First-principles data

GGA-PBEsol gives orthorhombic Pd<sub>4</sub>Ga (Cmmm) a calculated energy gap of 0.00 eV.